| formula | space group | functional | surface energy [J/m2] |
|---|---|---|---|
| (1 0 -1) Cl5Ga3O surface | No. 2 | r²SCAN+rVV10 | 0.12 |